DFT results

At the optB86b-vdW level, a NaSbTe2(11-20) slab (space group P3m1) (15.6 Å slab) (remark: doubtful: it includes the strain energy of another functional's geometry) shows a surface energy of 0.16 J/m2.

According to GGA-PBEsol, InAlMg2P2O10 (space group P2_1) has a mean electron effective mass of 0.54 m_e.